transition-state theory on HSE06-D3(BJ)//r2SCAN+rVV10 with a ωB97M-V cluster correction run on 2×1-reconstructed Si(001) with unrebonded SB steps, otherwise H-terminated, reaction Cl* + H* → HCl(g) (recombinative desorption) at two neighbouring atoms of a step's edge (Ge-Cl and Ge-H), lateral cell area of 4.73 nm² (remark: r2SCAN+rVV10 missed its lab check on barriers; a spin crossing wasn't calculated; a state with two lone dangling bonds may have a lower, spin-polarized form; the products lie above the transition state; the saddle may be that of another motion) finished: log10 of the rate constant of crossing the barrier in s⁻¹ (400 °C) = -2.6, log10 of the rate constant of crossing the barrier in s⁻¹ (600 °C) = 1.3, log10 of the rate constant of crossing the barrier in s⁻¹ (800 °C) = 3.7, log10 of the rate constant of crossing the barrier in s⁻¹ (1000 °C) = 5.4
LAK ΔSCF on r2SCAN geometries run on amorphous InGaZnO4 (cooled at 270 K/ps), metal with a share of the trapped electrons at an O vacancy holding one H (charge -1; with two electrons trapped on metals) (remark: not checked against measurements; a learned potential made the glass; most sites may ionize in a larger cell; some sites include a lasting rearrangement of the glass; most sites are probably less stable than at charge +1) finished: scatter (1σ) of the core-level Ga 2p binding-energy shift (over 4 sites where that is Ga) = 0.12 eV
CCSD(T)//ωB97X-D3(BJ) run on gas-phase ligand exchange Zn(CH3)2 + Zn(C2H5)2 → Zn(C2H5)(CH3) + Zn(C2H5)(CH3) (remark: not checked against measurements) finished: reaction enthalpy at 298 K = 0.1 kJ/mol
r2SCAN+rVV10 run on perovskite SrTiO3, (110) film clamped to the lattice of SrMoO3, space group P1, pseudocubic axes a ≤ b (remark: not checked against measurements; its symmetry isn't settled) finished: lattice constant a = 3.910 Å, lattice constant b = 3.913 Å, lattice constant c = 3.961 Å, volume per formula unit = 60.58 Å³, mean bond angle at the anions that join octahedra = 171.7 degrees, largest deviation of a cell angle from 90° = 1.5 degrees
RPBE at r2SCAN's lattice run on m-hafnium oxide, Sn_Hf-O_i pair, defect charge +2, C1 point symmetry finished: bond length O-O (the shortest at the defect) = 1.456 Å
rev-vdW-DF2 on r2SCAN+rVV10 geometries run on single W atom adsorbed on a free-standing 1H-MoS2 monolayer containing one substitutional Nb at one Mo site (remark: not checked against measurements; the path crosses beside the opening; assumes that the spin changes freely; a lower state that displaces an atom of the sheet isn't counted) finished: barrier to pass through the sheet from its deepest site = 2.55 eV
HSE06 ΔSCF on r2SCAN+rVV10 geometries run on α-cristobalite SiO2(101) with 4.9 single silanols per nm², surface O atom (bonded to Si, and to Hf of the adsorbate; 0.3 Å below the adsorbate-free surface's top heavy atom) beside the adsorbed product of the step O-HfCl3* + H2O2 → O-HfCl2(OOH)* + HCl (earlier: HfCl4 binds at O-H and loses Cl as HCl), coverage 0.61 per nm² (remark: its lab check passed, but had no case like this; the product may have lower forms) finished: core-level O 1s binding energy (from the vacuum level of the adsorbate-free surface, calibrated to one measured line) = 537.30 eV, core-level O 1s binding-energy shift (relative to the substrate's own line) = -0.65 eV
LDA run on wurtzite GaN with Ge on 6.25% of the cation sites and compensating vacancies on 2.08% of the cation sites, stress-free, one quasi-random Ga44Ge3N48 cell, lowest unconstrained path found for polarization reversal in 48 formula units (remark: not checked against measurements) finished: switching barrier = 102.2 meV per formula unit
PBEsol on r2SCAN geometries run on zinc sulfide (F-43m, No. 216), coherent (111) twin boundary, rotation twin, 2% biaxial tensile strain in the plane finished: step in an electron's potential energy across the fault (going towards the cation face) = 0.021 eV
transition-state theory on rev-vdW-DF2//r2SCAN+rVV10 run on bare cobalt(0001), reaction MoCp2H2 → C10H11Mo* + H* (by C-H scission; MoCp2H2 = bis(cyclopentadienyl)dihydridomolybdenum), 0.84 nm² supercell, gas pressure 10 Pa (remark: this method missed its lab check on sticking probabilities; a higher saddle may lie on the way; assumes that the H is carried off; crowded by its periodic images; the adsorbed molecule has a nearly broken bond; with estimated vibrations) finished: log10 of the net rate per site in s⁻¹, ignoring competing reactions (150 °C) = 4.2, log10 of the net rate per site in s⁻¹, ignoring competing reactions (250 °C) = 4.2, log10 of the net rate per site in s⁻¹, ignoring competing reactions (350 °C) = 4.1, log10 of the net rate per site in s⁻¹, ignoring competing reactions (450 °C) = 4.1
CCSD(T)//ωB97X-D3(BJ) run on vapor-phase SeH(SH) splitting into neutral SeH and SH fragments (remark: not checked against measurements) finished: bond dissociation energy at 0 K = 2.29 eV
LAK on r2SCAN geometries run on non-crystalline In–Ga–Zn oxide with [In]:[Ga]:[Zn] = 1:4:1, O atom (bonded to 3 Ga; 3.62 Å from the defect) at interstitial H (charge +1; as a hydroxyl; nearest metals In at 2.4 Å, Ga at 2.5 Å, Ga at 2.6 Å, Ga at 2.8 Å and Ga at 3.0 Å) (remark: such values missed their lab check; a learned potential made the glass) finished: quadrupole coupling C_Q of ¹⁷O = 4.96 MHz
B2GP-PLYP-D3(BJ)//ωB97X-D3(BJ) run on gaseous SeOBr, name: bromooxoselenium (remark: not checked against measurements; a ground state's spin is unsure) finished: adiabatic electron affinity = 2.31 eV, anion vertical detachment energy = 3.99 eV
PBE0-D4//rev-vdW-DF2 run on solid Sr(C9H10BN6)2 (C9H10BN6 has SMILES c1cnn([BH-](n2cccn2)n2cccn2)c1), molecular crystal, space group P21/c, 4 formula units per primitive cell (remark: the same calculation in rev-vdW-DF2 missed its lab check on differences between like compounds) finished: static sublimation energy (no vibrations) = 157.9 kJ/mol, sublimation enthalpy at 298 K (estimated as the static energy minus 2RT) = 152.9 kJ/mol, D4 dispersion part of the static sublimation energy = 167.1 kJ/mol
r2SCAN run on Ta (Im-3m), free-standing 1.09 nm diameter [110] nanowire, 24 atoms per repeat (remark: magnetic here, unlike the bulk, perhaps spuriously) finished: mean change in bond length on relaxing from the ideal cut = -2.8 %, largest distance between nuclei across the wire = 9.6 Å
PBEsol run on Ca:ZrO2 in the antipolar Pbca phase, 3.12 cation% Ca, with compensating V_O on 1.56% of O sites, polar-phase (111) in-plane lattice, ε∥ = -3%, this phase in its lowest-energy epitaxial orientation, single quasirandom Zr31CaO63 supercell (remark: not checked against measurements) finished: energy relative to the polar Pca21 film = -19.0 meV per formula unit
rev-vdW-DF2 run on reaction AlH3* + CuCl* → AlH3Cl* + Cu* on Cu(111) (remark: this method puts whole depositions too far uphill) finished: reaction energy (each species adsorbed separately) = -0.37 eV
harmonic transition-state theory on r2SCAN+rVV10//rev-vdW-DF2 run on surface reaction TiBr4(ads) + H(ads) → TiBr3(ads) + HBr(ads) on Si-terminated C49 TiSi2(021) (a < c < b setting) (remark: the same calculation in rev-vdW-DF2 missed its lab check on barriers; the surface itself rearranges; probably too high; only an estimate, as no saddle converged) finished: log10 of the backward rate constant in s⁻¹ (300 °C, per site at unit coverages) = 9.9
r2SCAN+rVV10 run on B2H6 on a Si(100)-(2×1) slab whose dimers each hold one NH2 and one H, with all NH2 on the same side of the row, molecularly adsorbed at 0.85 per nm² (remark: not checked against measurements) finished: adsorption energy (negative if bound) = -0.23 eV
PBEsol run on B at the coincidence interface of Rh(111) with N-terminated TiN(111), one solute atom per 1.00 nm², matched at 16:13 surface cells, rotated by 13.9°, TiN strained by -0.4% and -0.4% (remark: the same calculation in r2SCAN missed its lab check; an idealized interface, with no sites tried inside the TiN) finished: Rice-Wang change in the work of separation per solute atom (negative if embrittling) (solute on the TiN fracture surface) = -2.04 eV
HSE06 on r2SCAN geometries run on amorphous In-Ga-Zn oxide (In:Ga:Zn = 2:2:1), Ga atom (bonded to 4 O at 1.81 to 1.89 Å), defect-free, quenched sample 5 (remark: such values missed their lab check; a learned potential made the glass) finished: quadrupole coupling C_Q of ⁷¹Ga = 7.5 MHz
r2SCAN-D4/SMD//B3LYP-D4 run on aqueous cleavage of the Si-B bond of SiH2(OH)-BH3⁻ (a cluster model of boron-doped silicon) by HF2⁻, direct reaction in 1 M etchant without forming an adduct, 3 extra explicit solvent waters (remark: this method missed its lab check; continuum solvation is poor at so high a charge) finished: Gibbs energy of the reactant complex relative to the separated reactants (25 °C) = 20.0 kJ/mol, Gibbs energy of the first transition state relative to the separated reactants (H transfer, 25 °C) = 95.6 kJ/mol, Gibbs energy of the intermediate relative to the separated reactants (with the bond whole, 25 °C) = 41.1 kJ/mol, Gibbs energy of the second transition state relative to the separated reactants (Si-F forms and Si-B breaks, 25 °C) = 50.4 kJ/mol, Gibbs energy of the product complex relative to the separated reactants (25 °C) = -93.0 kJ/mol
optB88-vdW//r2SCAN+rVV10 run on bare molybdenum(110), reaction MoCl5 → MoCl5* (between the inhibitors) at a full inhibitor layer of 1-hexyne (bound by BuCCH → C6H9* + ½ H2; 5.9 per nm²), less one molecule per cell,, slab cell with a surface area of 1.54 nm² (remark: not checked against measurements) finished: reaction energy (from the separated reactants to the adsorbed products) = -1.58 eV
PBEsol (partly with r2SCAN force constants) + T-matrix and Boltzmann transport run on 3C-SiC (F-43m), Cr on C's site, charge +1, 3 unpaired electrons, Cr relaxed off the site, like an interstitial beside a vacancy, no free-carrier scattering, 1e20 defects/cm³ (remark: the same calculation in r2SCAN missed its lab check on dopants that give free carriers; the defect's scattering is probably a little low; leaves out scattering by the defect's spin or reorientation; may not be converged in the phonon mesh) finished: lattice thermal conductivity at 300 K (free paths limited by boundaries to 20 nm) = 25.2 W/(m K), lattice thermal conductivity at 300 K (free paths limited by boundaries to 100 nm) = 47.8 W/(m K), lattice thermal conductivity at 300 K (free paths limited by boundaries to 1000 nm) = 71.8 W/(m K)